Calculated properties

We ran r2SCAN on TbCuW2O8 (P-1, no. 2) and found that its ΔH_f is -2.47 eV per atom.

We ran r2SCAN on Hf4NbN5 (R-3m) and found that its ΔH_f is -1.72 eV per atom.